First-principles data

LAK + Landauer transport predicts that C_i at the asymmetric 86° GB (8 9̄ 1 5)/(4 3̄ 1̄ 1̄5), hcp Ru (site ranked 1 of 84 from the most stable by a learned potential, 0.97 solute atoms per nm²) (remark: the same calculation in r2SCAN missed its lab check on pure metals' clean boundaries) has an added area-specific resistance vs. the undoped boundary of 0.011 fΩ m², an areal resistance of 0.833 fΩ m², a mean reflection coefficient for electrons arriving from the (8 9̄ 1 5) grain of 54.8 %, a mean reflection coefficient for electrons arriving from the (4 3̄ 1̄ 1̄5) grain of 60.7 % and an area-normalised Landauer conductance, G/A of 0.6940 ×10¹⁵ S/m².
r²SCAN + Landauer transport predicts that interstitial O at the asymmetric 33.6° grain boundary (-2 -13 5)/(-3 -3 2) (Σ33) in bcc Mo (site ranked 57 of 90 from the most stable by a learned potential, 0.72 solute atoms per nm²) (remark: this method missed its lab check on pure metals' clean boundaries) has an added area-specific resistance vs. the undoped boundary of 0.068 fΩ m², an areal resistance of 0.906 fΩ m², a mean reflection coefficient for electrons arriving from the (2̄ 1̄3 5) grain of 52.7 %, a mean reflection coefficient for electrons arriving from the (3̄ 3̄ 2) grain of 52.0 % and an area-normalised Landauer conductance, G/A of 0.5782 ×10¹⁵ S/m².